Within LAK on r²SCAN geometries, an O atom (bonded to 1 In, 1 Ga and 2 Zn; 3.92 Å from the defect) at interstitial H (charge -1; as H on metal; nearest metals Ga at 1.6 Å, Ga at 1.8 Å, Ga at 2.8 Å, In at 3.0 Å and Ga at 3.2 Å) in amorphous In-Ga-Zn-O (In:Ga:Zn = 1:2:1) (remark: such values missed their lab check; a learned potential made the glass; usually not the lowest form at this charge) is found to have a C_Q (e²qQ/h) of ¹⁷O of -2.36 MHz.
Within HSE06 on r²SCAN geometries, an O atom (bonded to 2 Ga and 1 Zn; 2.76 Å from the defect) (the lower in coupling of 2 such) at an O vacancy with one H 3.6 Å away (charge -1; as H on metal; the missing O was bonded to 2 Ga and 1 Zn; the metals nearest to the vacant site are Ga at 1.5 Å, Ga at 1.6 Å, Zn at 2.1 Å, Ga at 3.2 Å and Ga at 3.2 Å) in non-crystalline Ga-Zn oxide of metal composition Ga:Zn = 2:1 (remark: such values missed their lab check; a learned potential made the glass; metals trap two of the electrons; includes a lasting rearrangement of the glass) is found to have a C_Q (e²qQ/h) of ¹⁷O of 5.39 MHz.
Within r²SCAN, an O atom (bonded to 2 In and 1 Ga; to 2 In, 1 Ga and 1 Zn without the defect; 1.78 Å from the defect) at interstitial H (charge -1; as a hydroxyl; nearest metals Zn at 2.4 Å, Ga at 2.6 Å, In at 2.7 Å, In at 2.8 Å and Ga at 3.0 Å) in amorphous In-Ga-Zn-O (In:Ga:Zn = 2:3:1) (remark: such values missed their lab check; a learned potential made the glass; it may ionize in a larger cell; metals trap two of the electrons, and in HSE06 such forms are almost never as stable as charge +1) is found to have a C_Q (e²qQ/h) of ¹⁷O of 3.92 MHz and a η (EFG) of 0.65.
An O atom (bonded to 1 Ga and 3 Zn; 3.41 Å from the defect) at interstitial H (charge -1; as a hydroxyl; nearest metals Zn at 2.5 Å, Ga at 2.5 Å, Zn at 2.6 Å, Ga at 2.7 Å and Zn at 2.8 Å) in amorphous In-Ga-Zn-O (In:Ga:Zn = 1:1:2) was studied in LAK on r²SCAN geometries (remark: such values missed their lab check; a learned potential made the glass; metals trap two of the electrons, and in HSE06 such forms are almost never as stable as charge +1; includes a lasting rearrangement of the glass), where its C_Q (e²qQ/h) of ¹⁷O equals 2.85 MHz.
An O atom (bonded to 4 In at 2.11 to 2.18 Å) (the higher in coupling of 2 such) in amorphous In-Ga oxide (In:Ga = 2:1) (defect-free, quenched sample 5) was studied in HSE06 on r²SCAN geometries (remark: such values missed their lab check; a learned potential made the glass), where its C_Q (e²qQ/h) of ¹⁷O equals 2.86 MHz.
Within LAK on r²SCAN geometries, an O atom (bonded to 3 In and 1 Zn; 3.66 Å from the defect) at an O vacancy holding two H (charge 0; as two H on metals; the missing O was bonded to 1 In and 2 Zn; nearest metals Zn at 2.0 Å, In at 2.1 Å, Zn at 2.3 Å, In at 3.4 Å and In at 3.4 Å) in non-crystalline In-Zn oxide of metal composition In:Zn = 2:1 (remark: such values missed their lab check; a learned potential made the glass) is found to have a C_Q (e²qQ/h) of ¹⁷O of 2.78 MHz.
Within r²SCAN, an O atom (bonded to 1 In and 2 Ga at 1.84 to 2.14 Å) in amorphous In-Ga oxide (In:Ga = 1:1) (defect-free, quenched sample 8) (remark: such values missed their lab check; a learned potential made the glass) is found to have a C_Q (e²qQ/h) of ¹⁷O of 5.22 MHz and a η (EFG) of 0.36.
Within HSE06 on r²SCAN geometries, an O atom (bonded to 3 Ga; 2.88 Å from the defect) at an O vacancy holding one H (charge +1; as H on metal; the missing O was bonded to 3 Ga; nearest metals Ga at 1.7 Å, Ga at 1.9 Å, Ga at 2.4 Å, Ga at 3.6 Å and Ga at 3.8 Å) in amorphous In-Ga-Zn-O (In:Ga:Zn = 1:4:1) (remark: such values missed their lab check; a learned potential made the glass) is found to have a C_Q (e²qQ/h) of ¹⁷O of 5.05 MHz.
An O atom (bonded to 4 In at 2.18 to 2.23 Å) in amorphous In-Ga-Zn oxide (In:Ga:Zn = 3:2:1) (defect-free, quenched sample 8) was studied in r²SCAN (remark: such values missed their lab check; a learned potential made the glass), where its C_Q (e²qQ/h) of ¹⁷O equals -1.92 MHz and its η (EFG) equals 0.62.
Within LAK on r²SCAN geometries, an O atom (bonded to 1 Ga and 3 Zn; 3.81 Å from the defect) at interstitial H (charge -1; as a hydroxyl; nearest metals Ga at 2.5 Å, Zn at 2.6 Å, Zn at 2.8 Å, Zn at 2.8 Å and Ga at 3.1 Å) in amorphous Ga-Zn oxide (Ga:Zn = 1:1) (remark: such values missed their lab check; a learned potential made the glass; metals trap two of the electrons; includes a lasting rearrangement of the glass) is found to have a C_Q (e²qQ/h) of ¹⁷O of 1.34 MHz.
An O atom (bonded to 2 In and 1 Zn; 1.56 Å from the defect) at an O vacancy holding two H (charge +2; as one H on metal and a hydroxyl; the missing O was bonded to 2 In and 2 Zn; nearest metals In at 2.1 Å, In at 2.1 Å, Zn at 2.2 Å, Zn at 2.5 Å and Ga at 3.4 Å) in amorphous InGaZnO4 (cooled at 3 K/ps) was studied in HSE06 on r²SCAN geometries (remark: such values missed their lab check; a learned potential made the glass), where its C_Q (e²qQ/h) of ¹⁷O equals 4.21 MHz.
Within r²SCAN, an O atom (bonded to 2 In and 2 Zn at 1.97 to 2.28 Å) in non-crystalline In-Zn oxide of metal composition In:Zn = 1:2 (pristine structure from quench run 3) (remark: such values missed their lab check; a learned potential made the glass) is found to have a C_Q (e²qQ/h) of ¹⁷O of 2.67 MHz and a η (EFG) of 0.60.
An O atom (bonded to 1 Ga and 3 Zn; 3.91 Å from the defect) at interstitial H (charge +1; as a hydroxyl; nearest metals Ga at 2.4 Å, Ga at 2.5 Å, Zn at 2.8 Å, In at 3.4 Å and Zn at 3.5 Å) in amorphous In-Ga-Zn-O (In:Ga:Zn = 1:3:6) was studied in HSE06 on r²SCAN geometries (remark: such values missed their lab check; a learned potential made the glass), where its C_Q (e²qQ/h) of ¹⁷O equals 3.02 MHz.
An O atom (bonded to 1 In and 2 Ga at 1.80 to 2.18 Å) in non-crystalline In-Ga oxide of metal composition In:Ga = 1:5 (pristine structure from quench run 8) was studied in r²SCAN (remark: such values missed their lab check; a learned potential made the glass; the sign means little, as η is near 1), where its C_Q (e²qQ/h) of ¹⁷O equals 3.99 MHz and its η (EFG) equals 0.90.
Within HSE06 on r²SCAN geometries, an O atom (bonded to 4 In at 2.09 to 2.51 Å) in non-crystalline In-Zn oxide of metal composition In:Zn = 5:1 (pristine structure from quench run 6) (remark: such values missed their lab check; a learned potential made the glass) is found to have a C_Q (e²qQ/h) of ¹⁷O of -3.26 MHz.
Within r²SCAN, an O atom (bonded to 4 In at 2.13 to 2.35 Å) in amorphous In-Ga-Zn oxide (In:Ga:Zn = 10:1:1) (defect-free, quenched sample 6) (remark: such values missed their lab check; a learned potential made the glass; the sign means little, as η is near 1) is found to have a C_Q (e²qQ/h) of ¹⁷O of -3.59 MHz and a η (EFG) of 0.97.